Formula, Symmetry, Case, Method, Remark, Highest Γ-point phonon frequency [cm⁻¹]
ZrTe2S6, C2/m, -3% equibiaxial strain in (001), PET-OMat-S+D3(BJ) (machine-learned potential), without LO-TO splitting, 316
titanium(IV) sulfide (TiS2), P42/mnm, at a pressure of 4 GPa, r²SCAN, without LO-TO splitting, 427